DFT results

Within r²SCAN+SOC, tetragonal LaRuNAs (P4/nmm) (remark: doubtful: it includes the strain energy of another functional's geometry) is found to have a formation energy of -0.98 eV/atom.
orthorhombic potassium nitrite (Imm2) was studied in GAM, where its formation energy equals -0.89 eV/atom. When KNO2 (rhombic) is measured, the formation enthalpy is -88.39 kcal/mol, or -0.9582 eV/atom (298 K).
Within DFT-r2SCAN, trigonal Mg₂Pd₃Sb (P3̄m1) is found to have a formation energy of -0.65 eV/atom.
Within MS0, monoclinic Au₃SiF₇ (Cm) (remark: doubtful: it includes the strain energy of another functional's geometry) is found to have a formation energy of -1.52 eV/atom.
trigonal NiCo₂Ge₂ (P3m1) was studied in r²SCAN+rVV10, where its formation energy equals -0.06 eV/atom.
orthorhombic BaSrCaF₆ (Imm2) was studied in GAM (remark: doubtful: it includes the strain energy of another functional's geometry), where its formation energy equals -3.86 eV/atom.
monoclinic InGaAl₄P₂As₄ (Cm) was studied in DFT-HSE06, where its formation energy equals -0.57 eV/atom.
Zr2SnS6 (C2/m) was studied in rVV10, where its formation energy equals -1.27 eV/atom.
Within BLYP, tetragonal HgPdAu₆ (I4/mmm) is found to have a formation energy of -0.07 eV/atom.
Within r²SCAN+rVV10+SOC, ZrSnPt3Se10 (P3m1) is found to have a formation energy of -0.66 eV/atom.
Within DFT-PBEsol, Nb4B2SnS (P-6m2) is found to have a formation energy of -0.76 eV/atom.
hexagonal Rh₃Sn (P6₃/mmc) was studied in DFT-PBEsol, where its formation energy equals -0.27 eV/atom.
Within BLYP, trigonal LiOsF₆ (P312) (remark: doubtful: it includes the strain energy of another functional's geometry) is found to have a formation energy of -2.25 eV/atom.
orthorhombic GaAl₃N₃P (Amm2) was studied in DFT-r2SCAN, where its formation energy equals -0.97 eV/atom.
Within DFT-PBEsol, orthorhombic HfSiC₂ (Pmc2₁) is found to have a formation energy of -0.16 eV/atom.
rhombohedral SnGe₃S₂Se₂ (R3m) was studied in DFT-r2SCAN (remark: doubtful: it relaxed to a cell whose proportions differ from the given one's by over 8%), where its formation energy equals -0.23 eV/atom.
rhombohedral BePb₄SSe₄ (R3m) was studied in MACE-MPA-0 (machine-learned potential), where its formation energy equals -0.41 eV/atom.
Within AM05, orthorhombic ordered ZnSe₀.₂₅Te₀.₇₅ (Amm2) (remark: doubtful: it includes the strain energy of another functional's geometry) is found to have a formation energy of -0.46 eV/atom.
Within DFT-r2SCAN, orthorhombic IrPS (Pmn2₁) is found to have a formation energy of -0.84 eV/atom.
Within mBEEF, orthorhombic Hf₂VTiN₄ (Pmm2) (remark: doubtful: it includes the strain energy of another functional's geometry) is found to have a formation energy of -1.69 eV/atom.
CdGa3 (P4/mmm) was studied in PET-OMAD-S (machine-learned potential), where its formation energy equals 0.05 eV/atom.
rhombohedral InSiTe₃ (R3̄) was studied in rVV10, where its formation energy equals -0.18 eV/atom.
monoclinic In₃AlGa₂P₅Bi (Cm) was studied in optB86b-vdW (remark: doubtful: it includes the strain energy of another functional's geometry), where its formation energy equals -0.21 eV/atom.
Within DFT-r2SCAN, cubic ScCu₄Ga (F4̄3m) is found to have a formation energy of -0.29 eV/atom.
Within DFT-r2SCAN, rhombohedral CsTlI₂ (R3m) is found to have a formation energy of -1.36 eV/atom.
Within RPA@r²SCAN, orthorhombic VAu (Cmmm) is found to have a formation energy of 0.03 eV/atom.
Within DFT (LDA), tetragonal BaAgAu₂Zn (I4̄m2) is found to have a formation energy of -0.33 eV/atom.
Within optB86b-vdW, rhombohedral KSr₂O₆I (R3̄) (remark: doubtful: it includes the strain energy of another functional's geometry) is found to have a formation energy of -2.01 eV/atom.
GaB2NSb2 (P3m1) was studied in DFT-r2SCAN, where its formation energy equals 0.15 eV/atom.
monoclinic GaAl₃InBAs₆ (Cm) was studied in DFT-PBEsol, where its formation energy equals -0.18 eV/atom.
Within DFT-HSE06, tetragonal Rb₄Li₄TeSe₃ (I4mm) is found to have a formation energy of -1.26 eV/atom.
Within DFT-r2SCAN, orthorhombic ordered HgSi₀.₂₅Ge₀.₇₅ (Pmm2) is found to have a formation energy of 0.22 eV/atom.